Simulation summary

Crystal, Method, Remark, 600 K thermal conductivity by the Allen-Feldman (AF) method [W/mK]
"a-SiBaAlON (28.1 at.% Si, 5.6 at.% Ba, 3.8 at.% Al, 52.5 at.% O and 10 at.% N)", r2SCAN+rVV10, a learned potential made the glass; the cells have voids; this method failed its lab check; its conductivities tend to be low, 0.987